First-principles data

At the transition-state theory on r²SCAN+rVV10 level, the reaction [C5H7O2]* + Ru(EtCp)2 → EtCp* + [C5H7O2]Ru(EtCp)* (Ru(EtCp)2 = bis(ethylcyclopentadienyl)ruthenium) at a full inhibitor layer of acetylacetone (enol) (bound by Hacac + OH* → C5H7O2* + H2O; 3.0 per nm²) on hydroxylated monoclinic ZrO2(-111), with 4.5 bridging OH per nm² (1.33 nm² cell, gas at 10 Pa) (remark: not checked against measurements; from a constrained structure, not a true saddle; the final products' energy is unknown; with estimated vibrations) shows a log10 of the net rate per site in s⁻¹, ignoring competing reactions (150 °C) of -65.5, a log10 of the net rate per site in s⁻¹, ignoring competing reactions (250 °C) of -53.3 and a log10 of the net rate per site in s⁻¹, ignoring competing reactions (350 °C) of -45.0.
According to hybrid DFT (HSE06), a substitutional lithium impurity at the hafnium site in monoclinic HfO₂ (charge -2, spin 1/2, about C1 symmetry, nucleus: Hf with 7 O at 2.03 to 2.22 Å, 2.14 Å from the atom with the most spin) (remark: this charge is never the stable one) has a net spin on the atom (in its Voronoi cell) of -0.012 electrons, a net s spin on the atom (in its PAW sphere) of -0.001 electrons, a net p spin on the atom (in its PAW sphere) of -0.001 electrons and a net d spin on the atom (in its PAW sphere) of -0.013 electrons.
At the r²SCAN+rVV10 level, palladium (110) surface, bare before adsorption, with 4.7 × 10¹⁴ Cl atoms/cm² adsorbed (0.86 nm² supercell) (remark: from a provisional projection; its electronic state is in doubt; r2SCAN+rVV10's magnetism here may be an artefact) shows a mean ICOHP of the intact back bonds to Pd before the modification (surface Pd bonded to 1 Cl of the added atoms) of -0.99 eV and a mean ICOHP of the intact back bonds to Pd after the modification (surface Pd bonded to 1 Cl of the added atoms) of -0.89 eV.
At the ωB97M-V//ωB97X-D3(BJ) level, gaseous LaOBr (name: bromooxolanthanum) shows a O 2p share of the orbital emptied by vertical ionization of 67 %, a Br 4p share of the orbital emptied by vertical ionization of 14 %, a La 5d share of the orbital emptied by vertical ionization of 6 %, a La 5p share of the orbital emptied by vertical ionization of 4 %, a share of the orbital emptied by vertical ionization that lies outside the free atoms' occupied shells of 6 % and a root-mean-square radius of the orbital emptied by vertical ionization of 1.8 Å.
According to CCSD(T)//ωB97X-D3(BJ), the gas-phase dissociative ionization e⁻ + BBr3(NCMe) → BBr2(NCMe)⁺ + Br + 2 e⁻ (NCMe: acetonitrile) (remark: not checked against measurements) has a thermochemical threshold energy at 0 K of 9.32 eV.
According to transition-state theory on ωB97M-V//r²SCAN+rVV10 with a CCSD(T) cluster correction, the etch step (*O)2Si(OH)2 + HF(g) → (*O)2SiF(OH) + H2O(g) (HF replacing OH, with a neighbouring group of the surface as the proton's relay) on amorphous SiO₂ surface bearing 4.1 OH per square nanometre (starting geometry around one Si atom: Si-O bonds of 1.60, 1.63, 1.64 and 1.64 Å, in a cell of 1.45 nm²) (remark: r2SCAN+rVV10 missed its lab check on barriers; one patch of a glass that a learned potential made; one site of one small amorphous model; the surface is metastable, as it has a lower form) has a log10 of the rate of crossing the barrier in s⁻¹ (from the gas at 1 Torr, per free site, 250 °C) of -1.8, a log10 of the rate of crossing the barrier in s⁻¹ (from the gas at 1 Torr, per free site, 600 °C) of -0.4, a log10 of the rate constant of crossing the barrier in s⁻¹ (from the adsorbed state, 25 °C) of -5.6, a log10 of the rate constant of crossing the barrier in s⁻¹ (from the adsorbed state, 250 °C) of 1.6 and a log10 of the rate constant of crossing the barrier in s⁻¹ (from the adsorbed state, 600 °C) of 5.3.
According to r²SCAN-D4//ωB97X-D3(BJ), SiO⁺ formation from gas-phase Si(O)H (e⁻ + Si(O)H → SiO⁺ + H + 2e⁻) (remark: not checked against measurements) has a thermochemical threshold energy at 0 K of 12.52 eV.
According to rev-vdW-DF2//r²SCAN+rVV10, the reaction Br* + H* → HBr(g) (recombinative desorption) at an atom of a step's edge and the lower terrace's nearest (Si-Br and C-H) on otherwise H-covered 4H-SiC(000-1) with bilayer steps (2.62 nm² cell) (remark: r2SCAN+rVV10 missed its lab check on barriers; a spin crossing wasn't calculated; other bonds change too) has a reverse barrier (from the adsorbed products) of 0.22 eV and an overall barrier (largest rise from any state to a later one, desorption included) of 4.43 eV.